Computed values

CuO$_{12}$V$_{5}$ in C2 by PBEsol+U → ε$_{∞}$ 8.17, ionic permittivity 6.41, refractive index 2.86, birefringence 0.478, below-bandgap Fresnel reflectance 0.232, α$_{e}$ 40.0 Å³ per formula unit
LiNd$_{2}$O$_{6}$Os in P2$_{1}$/c by r²SCAN and HSE06 → ε$_{∞}$ 4.65, ionic permittivity 13.8, refractive index 2.16, birefringence 0.061, below-bandgap Fresnel reflectance 0.134, α$_{e}$ 15.9 Å³ per formula unit